LaCu4Ag2 (I4/mmm) by HSEsol+SOC → DOS within ~0.2 eV of E_F 0.519 states/eV per atom
TaV2 Laves phase (Fd-3m) by DFT (LDA) → DOS within ~0.2 eV of E_F 1.408 states/eV per atom